Computed values

rev-vdW-DF2 gives the reaction Mo(CH2CHCH2)Cp(CO)2* + O* → Mo(CH2CHCH)Cp(CO)2* + OH* on Mo(110) (remark: this method puts whole depositions too far uphill) an energy change of the surface reaction, each species adsorbed on its own of -0.02 eV.
RPBE//rev-vdW-DF2 gives the bond scission of adsorbed BH2 that gives BH* and H* on ruthenium (0001) (remark: not checked against measurements) an energy change of the surface reaction, each species adsorbed on its own of -0.07 eV.
r2SCAN+rVV10//rev-vdW-DF2 gives the elementary step cyclo[C(CH)CHCHCHCH]* → cyclo[C(C)CHCHCHCH]* + H* on the Ir(111) surface (remark: not checked against measurements) an energy change of the surface reaction, each species adsorbed on its own of -0.04 eV.
r2SCAN+rVV10//rev-vdW-DF2 predicts that the reaction Ni(Cp)* + O* → Ni* + cyclo[CH(O)CHCHCHCH]* on Ni(111) (remark: this method puts whole depositions too far uphill) has an energy change of the surface reaction, each species adsorbed on its own of 1.24 eV.
optB88-vdW//r2SCAN+rVV10 gives the reaction RuO4 → RuO4* (with its Ru=O added across a bond of the surface's Si, which opens) on non-crystalline Si3N4 with areal densities of 4.3 F and 4.3 NH per square nanometre (1.16 nm² cell) (remark: not checked against measurements; its edge-sharing tetrahedra may be unusually reactive; one patch of a glass that a learned potential made; the slab has a lower form) an energy change from isolated reactants to adsorbed products, surface annealed of -0.24 eV.
rev-vdW-DF2//r2SCAN+rVV10 predicts that the reaction O-H* + MoCl5 → O-MoCl4* + HCl on amorphous Si2N2O with surface coverages of 1.7 nm⁻² for NH2, 3.4 nm⁻² for OH and 3.4 nm⁻² for NH (1.18 nm² cell) (remark: not checked against measurements; its edge-sharing tetrahedra may be unusually reactive; one patch of a glass that a learned potential made; the slab has a lower form) has a ΔE_r for forming the adsorbed products from the non-interacting reactants of -0.72 eV, a reaction energy to the fully separated products, referenced to the separated reactants of -0.68 eV and a product desorption energy of 0.04 eV.
HSE06-D3(BJ)//r2SCAN+rVV10 gives the reaction AsH2* + H* → AsH* + H2(g) (elimination from an adsorbed fragment; the group's H leaves with the other site's H) at two bonded surface atoms (Si-AsH2 and Si-H) on Si(110) slab with the remaining surface sites capped by H atoms (1.25 nm² cell) (remark: not checked against measurements) a reaction energy (to the separated products, at the best site found) of 1.44 eV.
r2SCAN on r2SCAN+rVV10 geometries predicts that the reaction Si-C + HF → Si-F + H-C of one molecule with one Si-C bond in a-SiOCN containing 11 at.% H (Si40O40N18C10H14 cell) (at one 1.84 Å bond picked for a low transition state, with the attacked Si bonded to 2 O, 1 N and 1 C, and the leaving C to 4 Si at angles of 96°, 103° and 119° to the bond) (remark: the same calculation in r2SCAN+rVV10 missed its lab check on reaction energies; the glass is a bond-switching model) has a ΔE_rxn (vs. free molecule + empty glass, negative = favourable) of -1.21 eV.
rev-vdW-DF2 gives the elementary step OSiO* + * → SiO* + O* on RuAl(100) with Al termination (remark: not checked against measurements) an energy change of the surface reaction, each species adsorbed on its own of 0.91 eV.
rev-vdW-DF2 predicts that the elementary step Si3H8(ads) + Cl(ads) → SiH3SiH2SiH2(ads) + HCl(ads) on the Si-terminated (10-12) surface of NbSi2 (remark: not checked against measurements) has an energy change of the surface reaction, each species adsorbed on its own of 0.89 eV.
rev-vdW-DF2 predicts that dissociation of adsorbed AlHF into adsorbed AlH and an adsorbed F atom on Al-terminated γ-TiAl(110) (remark: this method puts whole depositions too far uphill) has an energy change of the surface reaction, each species adsorbed on its own of 0.28 eV.
r2SCAN+rVV10//rev-vdW-DF2 gives the breakup of surface-bound CH2C(O)CHCC into an adsorbed CH2CCHCC fragment and one oxygen adatom on the scandium/silicon-terminated (010) face of ScSi (c the shortest axis, b the longest) (remark: not checked against measurements; the program warned about an electronic state) an energy change of the surface reaction, each species adsorbed on its own of 0.09 eV.